Calculated properties

Crystal, Case, Theory, Remark, Result
"SF₆ on dehydrated amorphous SiO₂ with strained, exposed Si and 1.4 free OH/nm²", "coverage 0.69 per nm², intact", RPBE-D3//r2SCAN+rVV10, "the same calculation in r2SCAN+rVV10 missed its lab check; one small patch, and a learned potential made the glass; the surface is metastable, as it has a lower form", "energy of adsorption, negative when adsorption is favorable -0.27 eV"
BH₃(ads) on Ru(101̄1), -, rev-vdW-DF2, this method missed its lab check, E_ad (negative = bound) -3.01 eV
H₂S on GaN(101̄0) with full OH coverage of the top Ga atoms and full H coverage of the top N atoms (one per atom), "coverage 1.01 per nm², intact", rev-vdW-DF2//r2SCAN+rVV10, not checked against measurements, "energy of adsorption, negative when adsorption is favorable -0.37 eV"
H2S adsorbed on bare monoclinic HfO2(001), "coverage 0.95 per nm², intact", RPBE-D3//r2SCAN+rVV10, "not checked against measurements; the surface is metastable, as it has a lower form; at best metastable, as a reacted form is lower in r2SCAN+rVV10", "energy of adsorption, negative when adsorption is favorable -0.79 eV"
"EtNH2 adsorbed on TiN(111), with a full layer of NH in the places of the next N", "coverage 1.08 per nm², intact", vdW-DF2, not checked against measurements; an idealized termination, "energy of adsorption, negative when adsorption is favorable -0.34 eV"
"(1,3-cyclohexadiene)(methylcyclopentadienyl)iridium adsorbed on hydroxylated α-Al2O3(0001), with 15.3 bridging OH per nm²", "coverage 0.73 per nm², intact", RPBE-D3//r2SCAN+rVV10, not checked against measurements, "energy of adsorption, negative when adsorption is favorable -0.95 eV"
cyclo[CH2CH2CH2CH2CH2CH2] adsorbed on Mo(110), -, RPBE//rev-vdW-DF2, the same calculation in rev-vdW-DF2 missed its lab check, E_ad (negative = bound) 0.35 eV; formation energy with CH₄(g) and H₂(g) as reference states 5.06 eV
"MoO₂Cl₂ on the 2×1 Si(100) surface, each dimer half OH- and half H-terminated, with the OH ends all on one side of the row", "coverage 0.85 per nm², intact", RPA+rSE@PBEsol//r2SCAN+rVV10, "not checked against measurements; at best metastable, as a reacted form is lower in r2SCAN+rVV10", "energy of adsorption, negative when adsorption is favorable -1.11 eV"
tBuCOOH adsorbed on bare monoclinic WO3(001), "coverage 0.92 per nm², intact", RPBE-D3//r2SCAN+rVV10, -, "energy of adsorption, negative when adsorption is favorable -0.96 eV"
"atomic O adsorbed on fluorinated anatase TiO2(001), with 4.7 terminal F per nm²", coverage 0.78 per nm², HSE06-D3//r2SCAN+rVV10, not checked against measurements; the real surface's reconstruction is left out, "energy of adsorption, negative when adsorption is favorable -1.68 eV; binding energy relative to ½ O₂ (negative = more stable than ½ O₂) 1.04 eV"
EtOH adsorbed on bare β-Mo2N(001), "coverage 0.69 per nm², intact", rev-vdW-DF2, "the same calculation in r2SCAN+rVV10 missed its lab check; the surface is metastable, as it has a lower form", "energy of adsorption, negative when adsorption is favorable -1.00 eV"
"pyrrole adsorbed on bare Ge(100), with buckled dimers (p(2×2))", "coverage 0.78 per nm², intact", r2SCAN+rVV10, this method missed its lab check, "energy of adsorption, negative when adsorption is favorable -1.08 eV"
thiophene adsorbed on bare C54-TiSi2(001), "coverage 0.64 per nm², intact", r2SCAN+rVV10, "not checked against measurements; the thin slab distorts; the surface is metastable, as it has a lower form", "energy of adsorption, negative when adsorption is favorable -1.78 eV"
"NH₃ adsorbate on NH₂/NH-terminated β-Si₃N₄(101̄0) (4.5 NH₂ nm⁻², 4.5 NH nm⁻²)", "coverage 0.76 per nm², intact", RPA+rSE@PBEsol//r2SCAN+rVV10, not checked against measurements, "energy of adsorption, negative when adsorption is favorable -0.37 eV"
AlH₂F(ads) on Rh(111), -, optB88-vdW//rev-vdW-DF2, the same calculation in rev-vdW-DF2 missed its lab check; a bond is so stretched that an adsorbate may be little more than its pieces, "E_ad (negative = bound) -3.43 eV; formation energy, ΔE_form, using solid Al, HF gas and H₂ gas as references -4.10 eV"
H2 adsorbed on Ir(111) precovered with 6.8 I per nm², 1.03 nm² cell, RPBE//rev-vdW-DF2, the same calculation in rev-vdW-DF2 missed its lab check on clean surfaces; an adsorbed state may be short-lived, E_ad (negative = bound) 0.02 eV; change in adsorption energy relative to the clean surface (positive = weaker binding) -0.01 eV